First-principles data

At the r2SCAN level, YMg4Pt2 [P42/mnm] shows a reflectance trough wavelength of 390 nm and a R$_{min}$ at the reflectivity dip of 45 %.
According to r2SCAN shifted to the HSE06 gap, ZrGd$_2$O$_5$ [Cmcm] has a refractive index n along [100] at λ = 589 nm of 1.92, a refractive index for 589 nm light polarised parallel to the b-axis of 1.96 and a refractive index n$_c$ at 589 nm of 1.94.
According to r2SCAN+rVV10, EuBaI$_4$ [C2/c] has a ΔH$_f$ of -1.94 eV/atom.
According to r2SCAN+rVV10, In$_2$Tl$_3$NaBr$_6$ [C2/m] has an avg. Bader vol. (Na) of 10.0 Å3, an avg. Bader vol. (Tl) of 32.7 Å3, an avg. Bader vol. (In) of 30.9 Å3 and an avg. Bader vol. (Br) of 39.0 Å3.
According to r2SCAN+U shifted to the HSE06 gap, FeSbO4 [I-4m2] has a real part of the refractive index at 589 nm with the electric field perpendicular to c of 2.08 and a refractive index n$_c$ at 589 nm of 2.06.
According to r2SCAN+U, UPb$_2$KCl$_8$ [P2/m] has an energy offset ΔE to the next same-spin valence band of 0.00 eV and an energy separation between the spin-up and spin-down valence-band maxima of 2.35 eV.
At the r2SCAN level, SnGa$_2$Pd$_9$ [P4/mmm] shows a V/N of 15.1 Å^3/atom.
At the GW (G₀W₀@r2SCAN) level, Mg$_3$SnC$_4$O$_{12}$ [R32] shows a calculated minimum direct band gap of 6.60 eV, a spectral weight of the quasiparticle peak at the VBM of 0.81, a CBM quasiparticle weight Z of 0.83, a calculated band gap with SOC of 6.42 eV and a calculated direct band gap with SOC of 6.42 eV.
At the r2SCAN+U level, MnSr$_2$AsO$_6$ [I4/m] shows a modulus of rigidity (G) of 89.1 GPa, a modulus of elasticity of 225 GPa, a Poisson's ratio of 0.26, a ρ of 5.80 g/cm3, a B of 153 GPa and a universal anisotropy index A^U of 0.49.
According to r2SCAN shifted to the HSE06 gap + spin-orbit coupling, PbCsBr$_2$Cl [Cmcm] has a RI (long-wavelength limit) of 1.99, an ion-clamped dielectric constant of 3.97, an optical constant n at 589 nm of 2.09, a birefringence Δn at long wavelengths of 0.067, a Δn at 589 nm of 0.075 and a ν$_d$ of 13.
According to r2SCAN, Bi$_2$YbO$_4$Cl [P4/mmm] has an average electron effective mass of 33.00 m_0.
At the r2SCAN shifted to the HSE06 gap level, LiBrO$_4$·H$_2$O [C2/c] shows a direct absorption onset at α = 1 μm⁻¹ of 6.11 eV, a calculated onset–gap separation (E$_{onset}$ − E$_{gap}$) of 0.45 eV, a direct absorption onset at α = 10 μm⁻¹ of 6.49 eV, a direct absorption coefficient at 589 nm of 0.00 per μm and a photovoltaic efficiency limit of a 0.5 μm film from direct optical transitions of 0.0 %.
At the r2SCAN level, Zn$_2$AuY$_2$ [C2/m] shows a plasma frequency ω$_p$ of 3.32 eV, an RMS Fermi velocity of 3.38 ×10⁵ m/s, a ρ$_{0λ}$ product of 16.2 ×10⁻¹⁶ Ω m², a minimum plasma frequency of 2.51 eV, a Drude plasma energy (maximum over directions) of 4.00 eV and a ρ × λ (best axis) of 12.0 ×10⁻¹⁶ Ω m².
At the r2SCAN level, Ru$_2$ScSi [P4/mmm] shows a reflectance at 450 nm of 43 %, a reflectance at 550 nm of 42 %, a reflectance at 633 nm of 40 % and a reflectance at 650 nm of 40 %.
According to r2SCAN, AlZn$_2$AuSr [I4mm] has a B$_0$ of 66 GPa.
At the r2SCAN+rVV10 level, TaK$_2$Br$_6$ [P2$_1$/c] shows a fully spin-polarised energy range at the top of the valence band of 2.42 eV and a conduction band edge splitting ΔE$_c$ between spin channels of 0.42 eV.